First-principles data

r2SCAN+D3(BJ) predicts that As2SSe2 in R-3m, rhombohedral (remark: without LO-TO splitting) has a highest Γ-point phonon frequency of 270 cm^-1.
PET-OMAD-S (machine-learned potential) gives TiTaWAl in F-43m, cubic a G_Hill of 52.86 GPa, a Hill Young's modulus EH of 144.1 GPa, a C11 of 203.4 GPa, a C12 of 160.6 GPa, a C44 of 95.25 GPa and a ν (Hill average) of 0.363.
PBEsol predicts that Ru2IrAg in Pmmm, orthorhombic has a transverse sound velocity vt of the polycrystalline aggregate of 3.026 km s⁻¹ and a Debye temperature (elastic) of 412.9 K.
MS1 gives YSc2S3 in P-3m1, trigonal a volume of 19.0 A^3/atom.
r2SCAN-L gives Ba6S5Te in C2/m (remark: doubtful: it includes the strain energy of another functional's geometry) an E_f of -2.28 eV/atom.
SG4 gives NiAs-type PtSn a min. optical phonon freq. at Γ (imag. as negative) of 79.73 cm^-1.
PBEsol gives Ti2Co3Al in P4/mmm, tetragonal a net spin moment of 0.31 μB/atom.
rVV10 predicts that SiBr4 in I-42m (at 4 GPa) has a min. optical phonon freq. at Γ (imag. as negative) of 74.56 cm^-1.
MACE-MPA-0+D3(BJ) (machine-learned potential) predicts that InGaAl3P5 in Imm2 (+0.5% biaxial strain in the (001) plane) has an E_strain of 0.346 meV per atom and an average in-plane normal stress (+ tensile, − compressive) of 0.522 GPa.
PET-OMAD-S (machine-learned potential) gives MgAu2SiSe4 in I-42m, tetragonal an E_f of -0.34 eV/atom.
r2SCAN predicts that Nb3Rh in Fm-3m, cubic has a cell parameter a of 6.442 Å, a density of 9.481 g/cm³ and an average distance from each atom to its closest neighbor of 2.790 Å.
HSE06 predicts that SrCu2Sn2 in C2/m has a calculated E_gap of 0.00 eV.
r2SCAN predicts that Sc4HfZrIn2 in I4/mmm, tetragonal has a density of 6.140 g/cm³, an average distance from each atom to its closest neighbor of 3.119 Å, a cell parameter a of 4.695 Å, a c-axis length of 16.66 Å, an average distance between Zr and its 12 nearest neighbours of 3.222 Å and an average distance between Hf and its 12 nearest neighbours of 3.222 Å.
PET-MAD-S 1.6 (machine-learned potential) gives Ir3Zn in Cmmm, orthorhombic a min. optical phonon freq. at Γ (imag. as negative) of 47.40 cm^-1.
MACE-MPA-0 (machine-learned potential) predicts that CaZrCo2 in P4/mmm, tetragonal has a volume of 18.0 A^3/atom.
PBEsol gives HfRuSn in F-43m, cubic an E_f of -0.31 eV/atom.
r2SCAN gives AuCrS2 in R-3m, rhombohedral (-1% biaxial strain in the (10-10) plane) a net spin moment of 0.00 μB/atom.
HISS gives Ag2CdSnSe4 in I-42m, tetragonal a calculated direct gap Eg,dir of 1.196 eV.
PBEsol predicts that ceria (CeO2) in Fm-3m (+4.5% shear strain between [001] and [110]) has a low-frequency dielectric constant of 27.9. Measurements on unstrained CeO2 (Fm-3m) find a static permittivity of 22 (ceramic).
BEEF-vdW predicts that CaMgBi in I4/mmm, tetragonal has a volume of 29.3 A^3/atom.
HSE06@PBE gives Cs2LiBiCl6 in Fm-3m, cubic (on the lattice of Cs2LiYCl6) a calculated direct gap Eg,dir of 4.922 eV.
PBEsol predicts that Cu4Sn in I4/m, tetragonal (+1.6% biaxial strain in the (001) plane) has a density of states within about 0.2 eV of the Fermi energy of 0.266 states/eV per atom and an average in-plane normal stress (+ tensile, − compressive) of 1.147 GPa.
LDA predicts that 2H-niobium disulfide (-1.2% biaxial strain in the (0001) plane) has a density of states within about 0.2 eV of the Fermi energy of 0.821 states/eV per atom, an E_strain of 4.609 meV per atom and an average in-plane normal stress (+ tensile, − compressive) of -3.241 GPa.
PET-OMAD-S (machine-learned potential) predicts that AlInSe2 in Cm, monoclinic has a bulk modulus K of 50 GPa.